DFT results

Crystal; Space group; System; Theory; Energy of the lowest plasmon for the best-conducting or the mean polarisation [eV]
KHgCl; Cmcm, no. 63; wavelength: 633, thickness: 10; r2SCAN, for the best-conducting or the mean polarisation; 0.96